Calculated properties

compound  symmetry  system  theory  remark  300 K lattice thermal conductivity k$_{⊥c}$ [W/m-K]  c-axis lattice thermal conductivity κ$_{L}$ at 300 K [W/m-K]
4H-SiC  P6$_{3}$mc  Bi atom occupying a Si lattice site, 4H polytype, hexagonal (h) Si site, charge +1, no free-carrier scattering, 1e20 defects/cm³  HSE06 (partly with r²SCAN force constants) + T-matrix and Boltzmann transport  the same calculation in r2SCAN missed its lab check on dopants that give free carriers; the defect's scattering is probably a little low; from a small supercell, whose images affect the defect strongly  145  127